DFT results

We ran r²SCAN on YScSe₃(101̄7) surface (R3c) and found that its surface energy is 0.61 J/m2.

When SrCaHf2O6 (P42mc) is calculated with evGW0, the theoretical band gap is 6.91 eV.

When La2NH3 (Pn-3m) is calculated with HSE06, the formation energy is -0.84 eV/atom.

When ThTaN₃ (Pnma) is calculated with HSE06, the theoretical least direct gap is 1.53 eV.